Calculated properties

Sr2CoTeO6 [P-1, no. 2] by r2SCAN+U -> energy above the convex hull 0.0 meV/atom, mass per unit volume 6.03 g/cc, formation energy with SOC -2.236 eV per atom
LaFeAl [C2/m] by r2SCAN -> elastic stiffness constant C46 5.8 GPa